Computed values

Nb2AlC (R-3m) (+3% biaxial strain in the (0001) plane) was studied in DFT (r2SCAN) (remark: without LO-TO splitting), where its highest optical phonon frequency at Γ equals 606 cm^-1.
Within DFT (r2SCAN), HfZrTa2Ge2 (I4mm) (-1% uniaxial strain along [110]) (remark: without LO-TO splitting) is found to have a highest optical phonon frequency at Γ of 248 cm^-1.
Within DFT (PBEsol), Ba$_{3}$NF$_{3}$ (#11) (remark: without LO-TO splitting) is found to have a highest optical phonon frequency at Γ of 374 cm^-1.
hexagonal Pd2Ge (P-62m) (-3% biaxial strain in the (0001) plane) was studied in PET-OMat-S (machine-learned potential) (remark: without LO-TO splitting), where its highest optical phonon frequency at Γ equals 239 cm^-1.